formula  case  method  remark  result
wet-etch step in which HF in water breaks the W-O bond of the WO3 cluster model WO2(OH)-OWO2OH  extra explicit H2O: 6, etchant: 1 mol/L, path: alternative to lowest found, mechanism: metal binds incoming group first  ωB97M-V/C-PCM//B3LYP-D4  this method missed its lab check; the vibrations don't confirm a saddle; the metal has fewer neighbors than in many solids, so may react far more easily than its film; the metal may hold too few waters; ωB97M-V's barriers on metals are below measured ones; forms with a further bridge, which can be much lower, were left out  Gibbs energy of activation at 25 °C taken as the largest increase from the reactants or any preceding minimum 74.4 kJ mol⁻¹
silicon-doped c-BN (F-43m) (Si on 6.25% of N sites, 5.3×10²¹ Si atoms per cm³)  periodic impurity array (q = 0), undoped r2SCAN latt. params., site sym. -43m, w/o SOC  HSE06 on r2SCAN geometries  not checked against measurements; another form is close in energy, and other methods may prefer it; unreliable, as the coarse k-mesh may polarize the carriers falsely; its carriers are neither clearly free nor bound  energy of the minority-spin conduction band edge relative to the majority-spin edge 0.058 eV
amorphous Al2O3 with 7.2 OH per nm²  surface O atom (bonded to H and Al, and to Ta of the adsorbate; donating an H bond to O; 0.6 Å below the adsorbate-free surface's top heavy atom) beside intact adsorbed Ta(NMe2)5, coverage 0.45 per nm²  HSE06 ΔSCF on r2SCAN+rVV10 geometries  its lab check passed, but had no case like this; one small patch, and a learned potential made the glass; the surface is metastable, as it has a lower form; partly dissociated, with a bond stretched by over 18%; at best metastable, as a reacted form is lower; a bond of the surface opens  O 1s core ionization energy (relative to the vacuum level of the surface with no adsorbate, calibrated using one experimental peak) 536.52 eV; O 1s BE shift from the substrate signal 0.53 eV
aqueous conversion of [Ce(C7H3NO4)(H2O)6]⁺ (capped square antiprismatic, doublet, ligand bound by 2 carboxyl O and 1 ring N) to [Ce(C7H3NO4)(H2O)4]⁺ (capped trigonal prismatic, doublet, ligand bound by 2 carboxyl O and 1 ring N)  balanced by liquid water; ligand, in any protonation state: dipicolinate  r2SCAN-D4/SMD//B3LYP-D4 with no outer waters  not checked against measurements; Ce's f orbital was held fixed, which can move it by several kJ/mol  ΔG° at 25 °C 15.2 kJ mol⁻¹